Simulation summary

crystal, system, method, "mean bond length d_Be–Sb from the defect Be to its 4 nearest Sb atoms (64-atom host supercell, 1×1×1 k-mesh) [angstrom]"
gallium(III) antimonide, "beryllium dopant on a gallium site (BeGa), defect charge -1, local symmetry Td", HSE06 at r2SCAN's lattice, 2.480